Calculated properties

Task: estimate the r2SCAN result for Cd2P3I (C2/c).
Answer: ρ 5.07 g cm⁻³, E_compound − E_competing phases 4 meV/atom and cohesive energy per atom 2.59 eV atom⁻¹

Q: What does PBE give for AgO (No. 223)?
A: The magnetization M is 0.00 μ_B/atom.